DFT results

iridium (Ir) (Fm-3m), atomic hydrogen adsorbed on the (111) surface, H in a mid-terrace hcp site on unreconstructed vicinal (332), coordinated to 3 terrace Ir, close-packed B-type steps (triangular microfacet), terrace width 12.5 Å, one H per 8.1 Å of step | RPBE on rescaled PBEsol geometries (remark: not checked against measurements; a single point with large forces left, so relaxing it would change the energy) | relative energy ΔE with respect to the most favorable terrace site: 0.11 eV
titanium mononitride (TiN) (Fm-3m), atomic copper adsorbed on the (100) surface, (501) vicinal slab (unreconstructed, steps ∥ [010], terrace width 10.5 Å), mid-terrace Cu, one Cu per 8.4 Å step length, bonds: 1×N (terrace), 2×Ti (terrace) | r2SCAN+rVV10 on rescaled PBEsol geometries (remark: not checked against measurements) | relative energy ΔE with respect to the most favorable terrace site: 0.01 eV